AlZnON in No. 33 was studied in r²SCAN, where its ΔH$_f$ equals -1.70 eV/atom.
Within r2SCAN+U, GeVO$_4$ in No. 65 is found to have a ΔH$_f$ of -2.19 eV/atom.
Within r²SCAN, scandium iron silicide (ScFe$_3$Si$_2$) in No. 191 is found to have a maximum local magnetic moment of 2.21 Bohr magnetons, a magnetic polarization J of 0.00 T, an absolute DOS spin polarization at E$_F$ of 0.00 % and a lowest energy among non-FM spin configurations, referenced to FM of -81 meV per magnetic atom.
Within r²SCAN, dysprosium manganese phosphide (Dy$_2$Mn$_{12}$P$_7$) in No. 174 is found to have a shear modulus of 78 GPa and a Young's modulus of 181 GPa.